HSE06 gives the point defect Cl_O in Ca3BSbO3 in P63/mmc, #194 (1 in 18) a calculated largest gap near E_F of 2.725 eV and a calculated E_gap (HOMO-LUMO) of 0.000 eV.
LDA gives Li2InGaTe4 in I-4, #82 a calculated largest gap near E_F of 1.482 eV and a calculated E_gap (HOMO-LUMO) of 1.482 eV.
MACE-MPA-0 (machine-learned potential) gives Ca8Pd3Au3Zn2 in Fmm2, #42 an aggregate shear-wave velocity V_S of 1.893 km/s and a Debye temperature (elastic) of 214.3 K.
r²SCAN predicts that a neutral Si vacancy (next to 4 Ge, 1 Hf, 5 Si and 4 Ti) in HfTi3Ge2Si6 in C2 (36-atom cell, from the pure elements) has a defect formation energy of 2.23 eV.